Simulation summary

Task: estimate the ωB97M-V//ωB97X-D3(BJ) result for gaseous Co(CO)2(NO)(py) (name: dicarbonyl(nitrosyl)(pyridine)cobalt) (remark: spin-contaminated).
Answer: change in the cation's energy on relaxing from the neutral's geometry -0.55 eV and change in the anion's energy on relaxing from the neutral's geometry (the anion is in loosely held pieces) -0.66 eV